1. (10-10)-oriented Sn3Mg6Ba2 surface (space group P-62m, #189), slab thickness = 15.1 Å: HISS work function 3.03 eV